Simulation summary

Task: estimate the ωB97M-V/SMD//B3LYP-D4 with 12 explicit outer waters plus a DLPNO-CCSD(T) correction found without them result for the aqueous equilibrium [Sn(HO2)(OH)5]²⁻ + H2O2 ⇌ [Sn(HO2)2(OH)4]²⁻ + H2O (ligand, in any protonation state: peroxide) (remark: not checked against measurements, and ωB97M-V/SMD's mean absolute error on binding constants is 1.8 log units).
Answer: logarithmic equilibrium constant log K at 25 °C 0.4

Task: estimate the PBE0-D3(BJ)/SMD//B3LYP-D4 with no outer waters and a literature proton hydration energy result for the uptake of Cl⁻ and H⁺ by [PtCl₄(OH)₂]²⁻ in water to form [PtCl₅(OH)]²⁻ with loss of H₂O (remark: not checked against measurements, and ωB97M-V/SMD's mean absolute error on binding constants is 8.1 log units).
Answer: logarithmic equilibrium constant log K at 25 °C 14.7

Task: estimate the DLPNO-CCSD(T)/CBS//B3LYP-D4 plus ωB97M-V/SMD solvation with no outer waters result for [MoO₄]²⁻(aq) + C₂H₄O₃(aq) ⇌ [MoO₃(C₂H₂O₃)]²⁻(aq) + H₂O (ligand, in any protonation state: glycolate) (remark: not checked against measurements, and ωB97M-V/SMD's mean absolute error on binding constants is 8.1 log units).
Answer: logarithmic equilibrium constant log K at 25 °C 7.2

Q: What does ωB97M-V/C-PCM//B3LYP-D4 with no outer waters give for the aqueous equilibrium [Zr(OH)2(H2O)6]²⁺ + H2O2 ⇌ [Zr(O2)(H2O)6]²⁺ + 2 H2O (ligand, in any protonation state: peroxide) (remark: not checked against measurements, and ωB97M-V/SMD's mean absolute error on binding constants is 8.1 log units)?
A: The logarithmic equilibrium constant log K at 25 °C is 2.9.